Simulation summary

We ran HSE06+D3(BJ) on Ga₂SrH₆ (space group R3m) (keeping the RaGa₂H₆ lattice) (remark: without LO-TO splitting) and found that its highest optical phonon frequency at Γ is 1830 cm^-1. We ran r2SCAN meta-GGA on Al₂InScN₄ (space group P4̄m2) (remark: without LO-TO splitting) and found that its highest optical phonon frequency at Γ is 757 cm^-1. We ran DFT (PBEsol) on Pt₄CoFeTa₂ (space group Cmmm) (remark: without LO-TO splitting) and found that its highest optical phonon frequency at Γ is 236 cm^-1. When CrB-type YSi (space group Cmcm) (-4.5% uniaxial strain along [010], other dimensions held) is calculated with optPBE-vdW (remark: without LO-TO splitting), the highest optical phonon frequency at Γ is 361 cm^-1. When CdGeTeO6 (space group P312) is calculated with r2SCAN meta-GGA (remark: without LO-TO splitting), the highest optical phonon frequency at Γ is 716 cm^-1. We ran HISS on VLuN₂ (space group P6₃/mmc) (remark: without LO-TO splitting) and found that its highest optical phonon frequency at Γ is 763 cm^-1. We ran r2SCAN meta-GGA on chalcopyrite InAgS₂ (remark: without LO-TO splitting) and found that its highest optical phonon frequency at Γ is 324 cm^-1. We ran PET-MAD-S 1.6 (machine-learned potential) on Cu₂AgSiS₄ (space group I4̄2m) (remark: without LO-TO splitting) and found that its highest optical phonon frequency at Γ is 461 cm^-1. When LaRh2PtB (space group P4/mmm) is calculated with DFT (PBEsol) (remark: without LO-TO splitting), the highest optical phonon frequency at Γ is 552 cm^-1. We ran HSE06 hybrid DFT on Fe₃Mn₂ (space group C2/m) (remark: doubtful; without LO-TO splitting) and found that its highest optical phonon frequency at Γ is 247 cm^-1. When SrAgBi (space group I41md) is calculated with PET-OMat-S (machine-learned potential) (remark: without LO-TO splitting), the highest optical phonon frequency at Γ is 139 cm^-1. We ran r2SCAN meta-GGA on Zn₂KBS₃Cl₂ (space group R32) (remark: without LO-TO splitting) and found that its highest optical phonon frequency at Γ is 855 cm^-1.